First-principles data

Q: What does r2SCAN ΔSCF on r2SCAN+rVV10 geometries give for a surface Hf atom (bonded to 6 O, and to F of the adsorbate; 1.2 Å below the adsorbate-free surface's top heavy atom) beside intact adsorbed SF6 on bare m-HfO2(-111) surface (coverage 0.76 per nm²) (remark: its lab check passed, but had no case like this; its calibration, in a metal, may not carry over; less sure for a transition metal in a compound)?
A: The core-level Hf 4f7/2 binding energy (from the vacuum level of the adsorbate-free surface, calibrated to one measured line) is 21.85 eV.